When a defect pair of silicon replacing hafnium and an oxygen self-interstitial in HZO in Pc (long-range-ordered alloy) is calculated with HSE06 (remark: the host may rearrange around O_i(+2)), the binding energy of the complex (Si_Hf⁰ + Oᵢ²⁺ → (Si_Hf-Oᵢ)²⁺, isolated defects minus complex) is 1.53 eV.